Calculated properties

With PBEsol, we obtain for titanium dioxide(B) (ε_biax = +0.75% in the (100) plane) a computed smallest direct gap of 2.926 eV. Measurements on unstrained TiO2 (anatase, I41/amd) find a smallest direct gap of 3.5 eV.
Calculations on rhombohedral GeSb2S4 (space group R-3m) (ε_biax = +0.5% in the (0001) plane) with r²SCAN yield a density of states within about 0.2 eV of the Fermi level of 0.360 states/eV per atom.
With WC+SOC, we obtain for cubic hafnium carbide (space group Fm-3m) (at the lattice parameters of TiC) a density of states within about 0.2 eV of the Fermi level of 0.112 states/eV per atom.
With HSE06@PBE, we obtain for hexagonal ordered W0.5Mo0.5O2 (space group P-6m2) (ε_biax = -3% in the (0001) plane) a computed smallest direct gap of 2.278 eV.
Calculations on orthorhombic CoCaLi2F7 (space group Ima2) with r²SCAN yield a computed gap between filled and empty bands at the mesh's k-points, which can be wider than the band gap (0 if under 0.1 eV) of 1.22 eV.
Calculations on trigonal cadmium chloride (space group P-3m1) with HSE06@PBE yield a computed band gap of 4.78 eV. Measurements on CdCl2 (phase not stated) find a band gap of 6.7 eV (35 K, approximate, onset of interband transition above exciton peak, reflectance).
With PBEsol, we obtain for rhombohedral Al2GaIn2N5 (space group R3m) a lattice constant a of 3.277 Å, a lattice constant c of 40.59 Å, a density of 5.587 g/cm³, a mean distance to the nearest neighbour of 1.944 Å, a shortest distance from Al to its first shell of neighbours of 1.863 Å and a longest distance from Al to its first shell of neighbours of 1.972 Å.
Calculations on monoclinic ordered Ta0.25Nb0.75N (space group C2/m) (external pressure of 5 GPa) with SCAN yield a computed band gap of 0.00 eV.
Calculations on rhombohedral TiGa2SrO6 (space group R32) with AM05 yield a mean electron effective mass of 1.14 m_e.
With PBE, we obtain for Hf3ZrO8 (space group C2/c) a volume of 11.4 Å³/atom.
Calculations on orthorhombic PdTiSi2 (space group Pmc2_1) (ε_biax = +2% in the (010) plane) with PBE yield a volume of 15.1 Å³/atom.
Calculations on monoclinic Ti3N2P2 (space group P2_1/m) with HSE06 yield a computed band gap of 0.00 eV.